compound & space group & theory & minimum Ir–Ge interatomic distance [angstrom] & minimum La–Ge interatomic distance [angstrom] \\
\hline
LaIr₆Ge₄ & P6̄m2 & r²SCAN & 2.47 & 3.14 \\